CsSnFBr2 in P21/m, (010) surface, 13.1 Å film by HISS+SOC (remark: doubtful: the cells may differ in a second way, such as a distortion that only some of them made, so their differences needn't come from the stated change) -> theoretical electronic band gap 4.15 eV
La8PtAu2 in C2/m, (110) surface, 15.0 Å film by hybrid DFT (HSE06) -> theoretical electronic band gap 0.00 eV
Ga1 In1 Te2 in #164 by HISS -> theoretical electronic band gap 1.14 eV
Li2 Ra1 S4 Si1 in #121, (100) surface plane, 9.9-Å-thick slab by DFT (r2SCAN) -> theoretical electronic band gap 3.05 eV
Ga2NP in Cm, (010) surface, 5.3 Å film by hybrid DFT (HSE06) -> theoretical electronic band gap 1.78 eV
CoPdSn2 in P-3m1, (10-10) surface, 10.2 Å film by DFT (r2SCAN) -> theoretical electronic band gap 0.00 eV
Ag1 Nb1 Rb2 S4 in #70 by HISS+SOC -> theoretical electronic band gap 3.55 eV
Hf1 Nb1 S2 Te2 in #10 by r2SCAN+D3(BJ) -> theoretical electronic band gap 0.00 eV
Pb1 S2 Se1 Sn2 in #36, (100) surface plane, 11.3-Å-thick slab by HISS -> theoretical electronic band gap 1.41 eV
Al3 Mo1 Ru4 in #139 by hybrid DFT (HSE06) -> theoretical electronic band gap 0.00 eV
O6 Sn1 Sr2 Zr1 in #14, (010) surface plane, 8.7-Å-thick slab by hybrid DFT (HSE06) -> theoretical electronic band gap 4.15 eV
Au3 Sn3 Zn1 in #148, (0001) surface plane, 11.5-Å-thick slab by hybrid DFT (HSE06) -> theoretical electronic band gap 0.00 eV
Cu2 Ru3 Ta1 Ti4 in #160 by hybrid DFT (HSE06) -> theoretical electronic band gap 0.00 eV
Ag1 Pd2 Sr2 in #127 by DFT (r2SCAN) -> theoretical electronic band gap 0.00 eV
In1 Mg1 Ni1 Rh1 in #216, (110) surface plane, 8.8-Å-thick slab by DFT-LDA -> theoretical electronic band gap 0.00 eV
BaCaCuO3 in C2/m, (100) surface, 18.6 Å film by hybrid DFT (HSE06) -> theoretical electronic band gap 0.00 eV